| compound | symmetry | functional | remark | energy of mixing from Hf3TiSe8 and Zr3TiSe8 in the R-3m structure [meV/atom] |
|---|---|---|---|---|
| HfZr2TiSe8 | C2/m | BEEF-vdW | doubtful: it includes the strain energy of another functional's geometry | 0.250 |